Calculations on ordered Hg<sub>0.2</sub>Mg<sub>0.4</sub>Zn<sub>0.4</sub>Se<sub>0.2</sub>Te<sub>0.8</sub> (Cm) with PBEsol yield a formation enthalpy of -0.5 eV atom⁻¹.

Calculations on Hf<sub>2</sub>ZrVMn<sub>2</sub>Si<sub>4</sub> (Cm) (uniaxial strain ∥ [010]: +0.8%) with PBEsol yield a strain-induced change in total energy of 0.470 meV atom⁻¹ and a longitudinal stress in uniaxial tension (+) or compression (−) of 1.206 GPa.